bare TiN(100), reaction [C4H9S]* + Ru(cymene)(chd) → [C4H9S]Ru(cymene)* + chd (Ru(cymene)(chd) = (1,3-cyclohexadiene)(p-cymene)ruthenium) at a full inhibitor layer of butanethiol (bound by BuSH → C4H9S* + ½ H2; 5.6 per nm²), less one molecule per cell,, 1.78 nm² cell
functional: optB88-vdW//r2SCAN+rVV10
remark: not checked against measurements; from a constrained structure, not a true saddle; its electronic state is in doubt; the reference layer relaxed to a lower form
saddle-point energy relative to the isolated reactants: 3.40 eV
surface reaction barrier starting from the adsorbed state: 4.34 eV

OH-terminated amorphous HfO<sub>2</sub> (6.7 OH nm⁻²), reaction Hf(NMe2)4 → HfC8H24N4(H)* (in which the surface's O-H bond parts, with what it took from the surface in brackets; Hf(NMe2)4 = tetrakis(dimethylamido)hafnium) at a full inhibitor layer of benzotriazole (bound by benzotriazole + OH* → C6H4N3* + H2O; 4.2 per nm²), at a gas pressure of 10 Pa, in a 1.19 nm² simulation cell
functional: transition-state theory on rev-vdW-DF2//r2SCAN+rVV10
remark: not checked against measurements; a product has no bond to the surface, and might desorb; includes a rearrangement of the surface; one patch of a glass that a learned potential made; other bonds change too; the inhibitors move aside, over an unknown barrier; with estimated vibrations
log10 of the rate constant of the reverse reaction in s⁻¹ at 250 °C: -8.6

W(110), with half a layer of O in threefold hollows (2×1), reaction Ru(EtCp)2 → C14H17Ru* + H* (by C-H scission, on the surface's metal atoms; Ru(EtCp)2 = bis(ethylcyclopentadienyl)ruthenium), 1.13 nm² cell, gas at 10 Pa
functional: transition-state theory on rev-vdW-DF2//r2SCAN+rVV10
remark: this method missed its lab check on sticking probabilities
Arrhenius activation energy referenced to the adsorbed state at 250 °C: 0.47 eV
log10 of the rate constant from the adsorbed state in s⁻¹ at 250 °C: 7.9
log10 of the rate constant of the reverse reaction in s⁻¹ at 250 °C: 4.9
base-10 logarithm of the reactive sticking coefficient, 250 °C: -2.0

OH-terminated amorphous SiO<sub>2</sub> (4.1 OH nm⁻²), reaction O-[C3H9Si]* + NiCp2 → O-Ni(C5H5)* + [C3H9Si]C5H5 (NiCp2 = bis(cyclopentadienyl)nickel) at a full inhibitor layer of (dimethylamino)trimethylsilane (bound by SiMe3(NMe2) + H* → SiC3H9* + C2H7N; 2.8 per nm²), less one molecule per cell,, A = 1.45 nm² per cell
functional: ωB97M-V//r2SCAN+rVV10
remark: not checked against measurements; one patch of a glass that a learned potential made; the slab has a lower form
ΔE, separated reactants → adsorbed products: 1.47 eV

clean Cu(111), reaction Ta(NtBu)(NMe2)3 → Ta(NtBu)(NMe2)2* + NMe2* (Ta(NtBu)(NMe2)3 = (tert-butylimido)tris(dimethylamido)tantalum) at a full inhibitor layer of butanethiol (bound by BuSH → C4H9S* + ½ H2; 6.1 per nm²), at a gas pressure of 10 Pa, in a 1.48 nm² simulation cell
functional: transition-state theory on r2SCAN+rVV10
remark: not checked against measurements; a higher saddle may lie on the way; a surface atom is drawn up, over an unknown barrier; from a constrained structure, not a true saddle; includes a rearrangement of the surface; with estimated vibrations
Arrhenius activation energy referenced to the adsorbed state at 250 °C: 2.61 eV
log10 of the prefactor of the reaction from the adsorbed state in s⁻¹ at 250 °C: 10.5
log10 of the rate constant from the adsorbed state in s⁻¹ at 250 °C: -14.7
log10 of the forward turnover frequency in s⁻¹ at 250 °C, neglecting the reverse reaction: -26.1

clean Ru(0001), bis(acetylacetonato)dicarbonylruthenium adsorbed on a full inhibitor layer of acetylacetone (enol) (bound by Hacac → C5H7O2* + ½ H2; 2.5 per nm²), less one molecule per cell,, A = 1.57 nm² per cell
functional: r2SCAN+rVV10
remark: not checked against measurements
adsorption energy of the intact molecule, negative when bound: -1.99 eV